Computed values

formula & functional & volumetric mass density [g/cm3] & number density n [atoms/nm³] & ⟨CN_cation⟩ \\
\hline
a-Si$_{0.77}$Y$_{0.18}$Al$_{0.05}$ON$_{0.59}$ & a learned potential & 3.192 & 78.75 & 4.458 \\